First-principles data

At the PW6B95-D3(BJ)//ωB97X-D3(BJ) level, the gas-phase insertion reaction of GeH2 with SiH2Cl2 giving GeH2ClSiH2Cl shows a reaction enthalpy at 298 K of -144.1 kJ/mol.
At the DFT (r2SCAN) level, an O atom (bonded to 1 In and 2 Ga; 2.74 Å from the defect) at interstitial H (charge -1; as a hydroxyl; nearest metals Ga at 2.4 Å, In at 2.5 Å, In at 2.6 Å, Ga at 2.6 Å and Ga at 2.8 Å) in amorphous ternary oxide containing indium and gallium in a mole ratio of 1 to 1 (remark: such values missed their lab check; a learned potential made the glass; it may ionize in a larger cell; metals trap two of the electrons, and in HSE06 such forms are almost never as stable as charge +1; includes a lasting rearrangement of the glass) shows a quadrupole coupling C_Q of ¹⁷O of 4.91 MHz and a field-gradient asymmetry η of 0.76.
At the RPBE level, interstitial V next to a vacancy of Co in CoSi2 [Fm-3m] (in a hole beside the vacant site) (remark: not checked against measurements) shows a formation energy relative to that of V on Co's site of -1.18 eV, a formation energy relative to that of V's most stable site (extreme Co-rich limit, where a native defect costs no energy) of 1.39 eV, a formation energy relative to that of V's most stable site (extreme Si-rich limit, where a native defect costs no energy) of 0.49 eV and a formation energy relative to that of V's most stable site (chemical potentials midway between their two extremes) of 0.94 eV.
At the HSE06-D3(BJ)//r2SCAN+rVV10 with a ωB97M-V cluster correction level, the etch step (*N)2(*NH)Si(OH) + H2O(g) + H2O(g) → (*N)2Si(OH)2···*NH2 + H2O(g) (H2O adding across the Si-N back bond (to *NH), with a second H2O as the proton's relay) on β-Si3N4(0001) with 6.0 OH and 6.0 NH per nm² (1.50 nm² cell) (remark: not checked against measurements; the surface is metastable, as it has a lower form) shows a co-adsorption energy of both molecules before reaction (negative if bound) of -1.17 eV, a reaction energy (from the separated reactants to the separated products) of 1.09 eV, a reaction energy (from the separated reactants to the adsorbed products, before desorption) of 0.54 eV and a desorption energy of the gaseous product of 0.55 eV.
At the HSE06 on HSE06+D3(BJ) geometries level, an O atom (bonded to 3 Hf at 2.12 to 2.29 Å; 0.0 Å from the defect's centre; 2.0 Å into the amorphous HfO2 from the interface) at an O dangling bond (backed by three Hf) (charge 0; spin moment 1 μB; 2.0 Å into the amorphous HfO2 from the interface) in a stack of amorphous HfO2/monolayer MoS2 stack (remark: one small model of the interface; the carrier is trapped on other atoms nearby) shows an intrinsic-atomic-orbital (IAO) charge of O (ground state) of -0.87 e.
According to DD-r2SCAN, Cu on Y's site in cubic Y2O3 [Ia-3] (on the Y site with 6 O neighbours at a mean 2.28 Å, net spin 1 μB at charge +1 and 2 μB at charge 0, in a metastable form at charge +1) (remark: may be a broken-symmetry spin state; the host also self-traps holes; such values missed their lab check) has a vertical emission energy if radiative (hole capture at charge 0) of 0.16 eV and a vertical photoionization energy (hole release from charge +1) of 2.47 eV.
According to LAK ΔSCF on r2SCAN geometries, a Si atom (bonded to 3 O at 1.65 to 1.70 Å and 2 W at 2.61 to 3.08 Å; 1.1 Å from the defect's centre; 2.4 Å into the amorphous SiO2 from the electrode's outer plane) at an O vacancy (1.7 Å into the amorphous SiO2 from the electrode's outer plane) in a stack of amorphous SiO2 sandwiched between W(110) electrodes with 1.8 additional O atoms/nm² (remark: atoms' shifts narrowly missed their lab check; one small model of the interface; the stack has a lower, rebuilt form; the oxide's binding energies are probably too high) has a core-level Si 2p binding energy (from the Fermi level, calibrated to one measured line) of 101.96 eV.
According to DD-RSH-CAM, P_{i} in rock-salt lead monoselenide (remark: a lower state may be missing; this method missed its lab check on levels) has a zero phonon line (electron capture at charge 0) of 0.35 eV, a relaxation energy (electron capture at charge 0) of 0.17 eV, a mean phonon energy (electron capture at charge 0) of 14 meV, a lower bound on the Huang Rhys factor (electron capture at charge 0) of 12.5 and a classical barrier to nonradiative capture (electron capture at charge 0) of 0.05 eV.
At the rev-vdW-DF2 level, SiCl2CH3* → CH3* + SiCl2* on the Ni/Si-terminated NiSi(010) surface (b < a < c) shows a C-Si distance in the transition state (breaking bond) of 2.09 Å, a magnitude of the transition state's imaginary frequency (rigid slab) of 156 cm-1, a net Bader charge on the adsorbate in the transition state of -0.25 e and a zero-point correction to the forward barrier of -0.05 eV.
At the DFT (LDA) level, antipolar orthorhombic (Pbca) ZrO2 with Si on 3.12% of the cation sites and Sn on 3.12% of the cation sites (stress-free, one quasi-random Zr30SiSnO64 cell) (remark: not checked against measurements) shows an energy relative to the polar Pca21 phase of 0.3 meV per formula unit.
At the PBEsol on r2SCAN geometries level, Ag dissolved in MoP (molybdenum monophosphide) [P-6m2] (Δμ_i ≤ 0 and vacancy E_f ≥ 0 as the only bounds on the rich limits, no limits from other compounds) (remark: the same calculation in r2SCAN missed its lab check; this route is in doubt) shows an equilibrium activation energy of diffusion by Mo vacancies, from its most stable site (Mo-rich) of 7.07 eV and an equilibrium activation energy of diffusion by Mo vacancies, from its most stable site (P-rich) of 4.73 eV.
According to ωB97X-D3(BJ), the gas-phase reaction of Si(CH3)3(N(CH3)2) with CH3CH2OH giving Si(CH3)3(OCH2CH3) and HN(CH3)2 has a Si-N distance (reacting bond in the first reactant) of 1.74 Å, a Si-N Mayer bond order (reacting bond in the first reactant) of 1.07, a Hirshfeld charge on the Si in the first reactant of 0.41 e, a H-O distance (reacting bond in the second reactant) of 0.96 Å and a H-O Mayer bond order (reacting bond in the second reactant) of 0.98.
At the r2SCAN on r2SCAN+rVV10 geometries level, a freestanding ZrO2 membrane with (001) faces and 6 cation layers, derived from the polar oIII polymorph (Pca2_1) (polar direction [001], 1×2 periodicity, 2 each of OH⁻/H⁺ adsorbed on the positive/negative surface, 2 Zr-site La and 1 V_O, all per 53 Å² cell, dopants in the film's center) (remark: not checked against measurements; the doped film is only metastable; includes a rearrangement of a face; sensitive to the arrangement of H; its sign can depend on which middle layer the dopants took) shows a change on doping in the vacuum-level step (polarization's positive face minus polarization's negative face) of -1.46 eV.
According to PBEsol ΔSCF on r2SCAN geometries, the P_{C}-V_{Si} complex in 4H-carborundum [P63mc] (4H polytype, charge -3, on the Si site with 4 C at 1.88 to 1.89 Å and the C site with 4 Si at 1.89 Å, atom: Si with 3 C at 1.88 to 1.91 Å and 1 P at 2.18 Å, 2.2 Å from the defect) (remark: such values missed their lab check; the frozen core may make Si's shifts 10 to 20% too large) has a core-level Si 2p binding-energy shift (relative to the same site in the perfect crystal) of -1.34 eV and a core-level Si 2p binding-energy shift (relative to the mean over Si's sites in the perfect crystal) of -1.32 eV.
According to rev-vdW-DF2//r2SCAN+rVV10, the etch step (*Ge)SiCl3 + HCl(g) → *GeH + SiCl4(g) (HCl breaking the last Si-Ge back bond) on Ge(111), with one H on each top Ge atom (1.25 nm² cell) (remark: not checked against measurements) has an adsorption energy before reaction (negative if bound) of -0.19 eV, a reaction energy (from the separated reactants to the separated products) of -0.19 eV, a reaction energy (from the separated reactants to the adsorbed products, before desorption) of -0.47 eV and a desorption energy of the gaseous product of 0.28 eV.
According to PBEsol ΔSCF on r2SCAN geometries, an O atom (bonded to 4 Hf at 2.14 to 2.25 Å; 3.6 Å from the defect's centre; 4.2 Å into the monoclinic HfO2(010) from the electrode's outer plane) at F on O's site (2.4 Å into the monoclinic HfO2(010) from the electrode's outer plane) in a stack of monoclinic HfO2(010) sandwiched between Pt(111) electrodes (remark: atoms' shifts narrowly missed their lab check; one small model of the interface; the shift's zero is unsure by a few tenths of an eV) has a core-level O 1s binding-energy shift (relative to the mean line 3 to 5.5 Å from the metal in the monoclinic HfO2(010) without the defect) of 0.17 eV, an initial-state part of the O 1s shift (relative to the mean line 3 to 5.5 Å from the metal in the monoclinic HfO2(010) without the defect) of 0.15 eV and a final-state (screening) part of the O 1s shift (relative to the mean line 3 to 5.5 Å from the metal in the monoclinic HfO2(010) without the defect) of 0.02 eV.